| Crystal | Case | Functional | Remark | Result |
|---|---|---|---|---|
| 4H-SiC | $\mathrm{N_{C}}$–$\mathrm{Si_{C}}$ center, 4H polytype, charge -1, on the C site with 4 Si at 1.89 Å and the C site with 4 Si at 1.88 to 1.90 Å, atom: N with 4 Si at 1.78 to 2.14 Å, part of the defect | r²SCAN ΔSCF | such values missed their lab check | core-level N 1s binding-energy shift (relative to N on C's site at charge +1) -2.35 eV; initial-state part of the N 1s shift (relative to N on C's site at charge +1) -2.10 eV; final-state (screening) part of the N 1s shift (relative to N on C's site at charge +1) -0.25 eV |
| a shorted capacitor of polar (Pca21) Hf0.5Zr0.5O2 (111) between Pt(111) electrodes | 6 cation planes thick, ordered alloy, fcc Pt strained to fit the film, abrupt single-domain model, polarization counted from cubic fluorite, with Ta in place of all the outermost cations and 1/2 O added for each outermost cation at its top interface, polarized toward the top interface | RPBE on r²SCAN+rVV10 geometries | not checked against measurements; an electrode reconstructed | out-of-plane electric field in the film (negative if it opposes the polarization) -1.4 MV/cm |
| S substituting for Cu at the Σ5 (210)[001] symmetric tilt grain boundary in fcc Cu | one S atom per 0.14 nm² of boundary, pulled along its normal at 0 K with the lateral lattice held, 30-site bicrystal 3.6 Å across at its narrowest with boundaries 12 Å apart | r²SCAN | not checked against measurements; less sure, as a step didn't converge; a rearranged structure's, as it gave way in part first, so it may depend much on the loading steps; usually a few % past an instability | ideal tensile strength (the highest normal stress) 13.6 GPa |
| amorphous Ga-Zn mixed oxide with a molar Ga-to-Zn ratio of 1:5 | mean spectrum of 8 random O atoms, defect-free, melt-quenched sample 5, broadened by 1 eV, energy scale aligned to the experimental peak of ZnO | r²SCAN with a full core hole | not checked against measurements; a learned potential made the glass | peak cross-section of the O K-edge absorption (1st of 2 peaks) 0.99 Mb; peak cross-section of the O K-edge absorption (2nd of 2 peaks) 0.97 Mb |
| hafnon (HfSiO$_{4}$) | $\mathrm{Al_{Si}}$–$\mathrm{F_{O}}$ center, charge 0, atom: Hf with 7 O at 2.05 to 2.28 Å and 1 F at 2.18 Å, 2.2 Å from the defect | r²SCAN | - | Bader charge of Hf (ground state) 2.74 e; change in the Bader charge of Hf (from the perfect crystal) 0.00 e |
| Ir(EtCp)(chd) adsorbed on Ir(211) precovered with 7.7 O per nm² | 1.82 nm² cell, chd: 1,3-cyclohexadiene | optB88-vdW//rev-vdW-DF2 | the same calculation in rev-vdW-DF2 missed its lab check on clean surfaces; an adsorbate's ring lies on the surface, and has nearly left its metal | adsorption energy (negative if bound) -1.96 eV |
| O-site Cl dopant in amorphous InGaZnO (In/Ga/Zn = 2/3/1) | averaged across sites | HSE06 + transition-state theory with r²SCAN prefactors | a learned potential made the glass; not checked against measurements; a lower hop is often missed; one hop doesn't show how mobile it is | log10 of the lowest-barrier hop's rate per second (charge +1, Cl moves to another place, at 100 °C) -3.7; log10 of the lowest-barrier hop's rate per second (charge +1, Cl moves to another place, at 250 °C) 1.2; log10 of the lowest-barrier hop's rate per second (charge +1, Cl moves to another place, at 400 °C) 3.9 |
| a shorted capacitor of polar (Pca21) Hf0.5Zr0.5O2 (111) between Ru(0001) electrodes | 6 cation planes thick, ordered alloy, hcp Ru strained to fit the film, abrupt single-domain model, polarization counted from cubic fluorite, with Zr in place of all the outermost cations at its top interface, polarized away from the top interface | PBEsol on r²SCAN+rVV10 geometries | not checked against measurements | out-of-plane electric field in the film (negative if it opposes the polarization) 1.1 MV/cm |
| zincblende GaAs | $\mathrm{C_{As}}$–$\mathrm{V_{As}}$ center, charge +2, Cs symmetry, local vibrational mode: the 3rd highest of 3, mainly a stretch of Ga-C | HSE06 at r²SCAN's lattice | - | harmonic wavenumber (64-site cell, one k-point) 509 cm-1 |
| wurtzite GaN | $\mathrm{Al_{Ga}}$–$\mathrm{Li_{Ga}}$ center, spin state with total moment 1 μB for defect charge -1 and 0 μB for defect charge -2 | DD-r²SCAN | such barriers missed their lab check, and real ones can be far lower | classical capture barrier from the configuration-coordinate curves (electron capture at charge -1) 0.59 eV; Marcus capture barrier (electron capture at charge -1) 0.74 eV; Marcus capture barrier (hole capture at charge -2) 0.16 eV |
| Si-I | $\mathrm{Al_{Si}}$–$\mathrm{Se_{Si}}$ center, charge 0, spin 1/2, about C3v symmetry, nucleus: Si with 4 Si at 2.36 Å, 4.5 Å from the atom with the most spin, mean of 3 alike | HSE06 | probably depends on the cell's size | net spin on the atom (in its Voronoi cell) 0.001 electrons; net s spin on the atom (in its PAW sphere) 0.001 electrons |
| amorphous phase of HfAl$_{2}$O$_{5}$ | one Ar atom, at one cell's bottleneck, in a ring of 4 Al, 1 Hf and 5 O atoms, centred 1.84 Å from the nearest atom of the undisturbed glass, closest contact Ar to O 2.38 Å | rev-vdW-DF2 on r²SCAN+rVV10 geometries | not checked against measurements; a learned potential made the glass; counted from a lower form of the glass | barrier to diffusion (highest point of the easiest path through the glass, relative to the lowest site) 2.77 eV |